First-principles data

Calculations on fcc nickel with PBEsol yield a net magnetic moment μ of 0.65 μB/atom. In experiments on it, the saturation moment per atom is 0.604 μB (extrapolated to 0 K).
Calculations on FeCoNi2 (space group F-43m) (at 9 GPa) with WC yield a net magnetic moment μ of 1.37 μB/atom.
Calculations on Heusler ZnCo2Ge (at the lattice parameters of FeCo2Ge) with PBE yield a net magnetic moment μ of 0.09 μB/atom.
With LDA, we obtain for Ru6GeSn (space group R-3m, #166) a net magnetic moment μ of 0.14 μB/atom.
Calculations on RuIr (space group Pm-3m) (on the lattice of RuAl) with PBE yield a net magnetic moment μ of 0.30 μB/atom.
With SCAN, we obtain for AuBiV2O6 (space group Pmm2, #25) a net magnetic moment μ of 0.17 μB/atom.
With LDA, we obtain for Fe6Ga2C (space group P4/mmm, #123) a net magnetic moment μ of 1.12 μB/atom.
With r2SCAN, we obtain for ScCd2VO6 (space group Cmc21, #36) a net magnetic moment μ of 0.00 μB/atom.